First-principles data

At the DFT (PBEsol) level, PtNi₃Si₄ (Pm) shows a unit cell dimension a of 5.218 angstrom, a b lattice parameter of 3.406 angstrom, a cell parameter along the c axis of 5.670 angstrom, a density of 7.966 g cm⁻³, a nearest-neighbor distance averaged over all atoms of 2.299 angstrom and a β angle of the conventional unit cell of 90.24 °.